Calculated properties

hexagonal GaN, B_Ga-Ga_i, charge 0, spin 1/2, about Cs symmetry, nucleus: N with 4 Ga at 1.94 to 1.95 Å, 3.74 Å from the atom with the most spin, mean of 2 alike by DFT-HSE06 => isotropic hyperfine parameter A_iso of ¹⁴N 9.52 MHz, dipolar hyperfine coupling T of ¹⁴N (A∥ = A_iso + 2T) 1.35 MHz, CQ(¹⁴N) 0.47 MHz, EFG asymmetry (Vxx − Vyy)/Vzz 0.72, site spin magnetisation (Voronoi-cell integration) 0.027 electrons, spin-up minus spin-down s occupation in the atom's PAW sphere 0.003 electrons
Ti diffusion along the coincidence interface of Ru(0001) with Si-terminated 3C-SiC(111), matched at 4:3 surface cells, rotated by 30°, SiC strained by 1.4% and 1.4% by DFT-PBEsol (remark: the same calculation in r2SCAN missed its lab check; an idealized interface) => substitutional Ti energy relative to the most stable Ti site there 0.00 eV, energy of the Ti_Ru–V_Ru pair relative to the most stable Ti state there 2.17 eV, ΔE_int for Ti (interstitial or interstitialcy, relative to the most stable Ti state there) 3.50 eV
orthorhombic antipolar ZrO2 (space group No. 61, Pbca) containing uncompensated oxygen vacancies on 1.56% of the O sublattice, clamped to the polar phase's (001) plane at +2% biaxial strain, in its own lowest orientation, Zr32O63 cell by HSE06 on r2SCAN+rVV10 geometries (remark: not checked against measurements) => ΔE_HOMO relative to the polar Pca2_1 film, aligned at the anions -0.08 eV, conduction-band offset relative to the polar Pca21 film (anion-aligned) -0.12 eV
reaction of Si(SiH3)2(OH)-H with H3O⁺ in water that cleaves the Si-H bond by acid hydrolysis (cluster model of silicon), 3 further explicit waters, etchant at 1 mol/L, direct path with no adduct by PBE0-D3(BJ)/SMD//B3LYP-D4 (remark: this method missed its lab check; probably too high, as the hydronium must stay beside the bond) => ΔG(separated reactants → reactant complex) at 25 °C 23.7 kJ mol⁻¹, free energy barrier measured from the isolated reactants at 25 °C for forming Si–O and breaking Si–H with 2 H transfers 108.3 kJ mol⁻¹, relative Gibbs energy of the post-reaction complex (25 °C, separated reactants as zero) -31.1 kJ mol⁻¹
bilayer of GaSe-type Ga2SSe (Se-Ga-Ga-S from the bottom) on ZrS2 in AbC AccA stacking, sites lettered from the bottom, anions in capitals, strained to a common lattice by DFT (LDA) (remark: not checked against measurements) => interlayer distance between facing atomic planes 2.919 angstrom, electrostatic potential of the top vacuum region relative to the bottom one -77.7 mV, interlayer shear mode of rigid layers 18.4 1/cm, layer-breathing mode (LBM) frequency for rigid layers 37.7 1/cm
diamond cubic Si, S_Si, charge +1, 1 unpaired electron by HSE06 (partly with r2SCAN force constants) + T-matrix (remark: not checked against measurements; leaves out scattering by the defect's spin or reorientation; from a small supercell, whose images affect the defect strongly) => f_res,min from the phonon scattering phase shifts, sharp or broad resonance 2.6 THz
uncovered (0001) face of ruthenium, C atom (bonded to 3 H and C; one of 3 alike) of intact adsorbed tBuCOOH, coverage 0.99 per nm² by r2SCAN ΔSCF on r2SCAN+rVV10 geometries (remark: not checked against measurements; the hole is probably overscreened in this small cell; a charge-transfer final state, so the main line may lie higher) => core-level C 1s binding-energy shift (relative to C bonded to 3 H and C in gaseous tBuCOOH, a mean over 3 such atoms, after adding the adsorbate-free surface's work function) 0.11 eV, final-state (screening) part of the C 1s shift (relative to C bonded to 3 H and C in gaseous tBuCOOH, a mean over 3 such atoms, after adding the adsorbate-free surface's work function) -0.90 eV
gas-phase ion-pair formation e⁻ + Pt(CO)2(NMe3) → Pt(CO)2⁻ + NMe3⁺ + e⁻ by PBE0-D3(BJ)//ωB97X-D3(BJ) (remark: not checked against measurements) => reaction threshold energy from thermochemistry at 0 K 7.15 eV
α-cristobalite SiO2(101) with a single-silanol density of 4.9 nm⁻², band of the O-H stretch of OH bonded to Ru (one mode per cell) at the reacting site after the step O-Ru(C5H5)(CO)2* + H2O → O-Ru(OH)(CO)2* + CpH (earlier: RuCpEt(CO)2 binds at O-H and loses Et as C2H6), 1.6 nm² cell by rev-vdW-DF2 (remark: not checked against measurements; the product may have lower forms) => out-of-plane IR intensity per cell 26 km/mol
c-BN, C_B-Si_B, in its lowest form at each charge by DFT-r2SCAN (remark: the pair may not be bound; not checked against measurements) => E(2+/0) - E_VBM 3.17 eV, linear pressure coefficient of ε(+2/0) − E_VBM 7 meV/GPa, linear pressure coefficient of E_CBM − ε(+2/0) -3 meV/GPa
W on Cu(100)-supported pseudomorphic bilayer Zn (one adatom) by r2SCAN+rVV10 (remark: a lower site may have been missed; the adatom is metastable, as it's lower once it enters or rearranges the surface; the adatom is partly embedded, or the surface buckles under it; functionals disagree on its spin; the added element's arrangement is assumed) => shortest distance to an Zn atom at the most stable adsorption site 2.47 angstrom, elevation above the unadsorbed surface's outermost atom at the energetically lowest site 1.37 angstrom, atoms-in-molecules (AIM) charge at the lowest-energy site 0.10 e, absolute value of the Hirshfeld-projected spin moment on the adatom, most stable site 2.36 μ_B
Pca2₁ Hf0.5Zr0.5O2 with Sc on 12.5% and Mo on 6.25% of the cation sites, stress-free, one quasi-random Hf13Zr13Sc4Mo2O64 cell, single domain, axis 1 the long one and 3 along the polarization as counted from fluorite by r2SCAN+rVV10 (remark: not checked against measurements) => second-order elastic constant C44 85 GPa, second-order elastic constant C55 77 GPa, second-order elastic constant C66 116 GPa
layered hexagonal (held flat) GaN with Be on 8.33% of the cation sites and Hf on 8.33% of the cation sites, stress-free, one quasi-random Ga40Be4Hf4N48 cell by r2SCAN+rVV10 (remark: not checked against measurements) => energy relative to the wurtzite phase 365.7 meV per formula unit
heavily doped AlP (F-43m) with 1.56% substitution of P by Ge ([Ge] = 3.8×10²⁰ cm⁻³), periodic array of neutral dopants, at the undoped r2SCAN lattice, site symmetry 3m, no spin-orbit coupling by TASK on r2SCAN geometries (remark: not checked against measurements; another form is close in energy, and other methods may prefer it) => net magnetic moment per dopant 1 μ_B, Ge magnetic moment 0.23 μ_B, magnetic moment on the neighbours of Ge 0.09 μ_B
glassy HfAl2O5, one Kr atom, at one cell's bottleneck, in a ring of 1 Al, 4 Hf and 5 O atoms, centred 1.61 Å from the nearest atom of the undisturbed glass, closest contact Kr to Al 2.43 Å by PBE0-D3(BJ) on r2SCAN+rVV10 geometries (remark: not checked against measurements; a learned potential made the glass; bonds of the glass change; a lower path may be missing) => permeation barrier (highest point on the lowest-barrier path through the glass, relative to the free gas) 7.54 eV, diffusion energy barrier ΔE_diff (top of the easiest pathway through the glass, with the lowest-energy site as zero) 5.90 eV
heavily vanadium-doped β-Ga2O3 (C2/m) with dopants occupying 8.33% of the gallium sites (3.2×10²¹ atoms/cm³), periodic array of neutral dopants, site beside 6 O, at the undoped r2SCAN lattice, no spin-orbit coupling by DFT-r2SCAN (remark: not checked against measurements) => theoretical band-centre energy of the second-lowest majority-spin gap-state band, referenced to the VBM 2.31 eV, theoretical bottom of the second-lowest majority-spin impurity band in the gap above the valence band edge 2.26 eV, theoretical upper edge of the second-lowest majority-spin in-gap impurity band relative to the VBM 2.37 eV, occupancy of the second-lowest majority-spin band of impurity states in the forbidden gap 100 %, percentage of the second-lowest majority-spin gap impurity band residing on the V atom 84 %, contribution of the neighbors of V to the second-lowest majority-spin impurity band in the gap 9 %
clean Ta(110) single-crystal surface, ordered monolayer of the phosphonic acid C6H7O3P (R-PO(OH)2 → RPO3H* + ½ H2, R = phenyl), 4.35 molecules per nm², 2 per cell by rev-vdW-DF2 (remark: a ring has leant over, and binds through its carbons; a proton has passed between the heads, so the equation gives their average form) => mean molecule–substrate bond count 7 per molecule, mean molecule–substrate carbon–tantalum bond distance 2.43 angstrom
MoSi2(10-11) surface reaction SiHBr2* → SiBr2* + H* (hexagonal crystal structure, Si-terminated slab) by RPBE//rev-vdW-DF2 (remark: not checked against measurements; the surface itself rearranges; a bond is so stretched that an adsorbate may be little more than its pieces) => energy of reaction with all species adsorbed separately -0.62 eV
protonolysis reaction BCl2I(g) + HI(g) → BClI2(g) + HCl(g) by ωB97X-D3(BJ) => distance between the B and Cl atoms of the reacting bond in the first reactant 1.73 angstrom, Mayer bond order (MBO) of the reactive B–Cl bond in the first reactant 1.35, Hirshfeld atomic charge on boron in reactant 1 0.11 e, length of the reacting H–I bond in the second reactant 1.61 angstrom, Mayer bond order (MBO) of the reactive H–I bond in the second reactant 0.99
adsorbate-free α-Al2O3(0001), band of the Mo-O stretch of O bonded to two Al and Mo (mixed with the Al-O stretch of O bonded to two Al and Mo; one mode per cell) at the reacting site after the step MoCl5 → MoCl4* + Cl*, 1.4 nm² cell by DFT-PBEsol (remark: not checked against measurements; the product may have lower forms) => out-of-plane IR intensity per cell 93 km/mol
interstitial-type O defect near the boundary of non-crystalline HfO2 on non-crystalline InGaZnO4, 1.6 Å into the amorphous InGaZnO4 from interface 1, bonded to 1 In + 1 O + 1 Zn at charge 0, bonded to 1 Hf + 1 In + 1 Zn at charge -2 by DFT-r2SCAN (remark: one site in one model; a metastable level in HSE06; the glass itself may hold the carrier; includes a wider rearrangement of the stack; not converged with the cell's size; the same calculation in HSE06 missed its lab check) => thermodynamic charge-state transition energy (-1/-2) measured from the valence band top of amorphous InGaZnO4 0.62 eV
gas-phase dissociative electron attachment e⁻ + Co(CO)(NO)(py) → Co(CO)(py) + NO⁻, py: pyridine by r2SCAN-D4//ωB97X-D3(BJ) (remark: not checked against measurements) => reaction threshold energy from thermochemistry at 0 K 1.94 eV
N dangling bond (backed by two Si) with added H near the interface of SiO2 on Si3N4 (model 2), 1.6 Å into the amorphous Si3N4 from interface 2 by DFT-r2SCAN (remark: one site in one model; a lower structure may be missing; not checked against measurements) => passivation reaction energy at the midgap Fermi level of amorphous Si3N4, chemical potential set by H2 molecules (negative if exothermic) -1.24 eV
non-crystalline In–Ga–Zn oxide with [In]:[Ga]:[Zn] = 3:2:1, O atom (bonded to 2 In and 2 Ga at 1.87 to 2.46 Å), defect-free, quenched sample 3 by r2SCAN with semicore states (remark: such values missed their lab check; a learned potential made the glass; the sign means little, as η is near 1) => ¹⁷O quadrupole coupling C_Q (eQV_zz/h) 3.41 MHz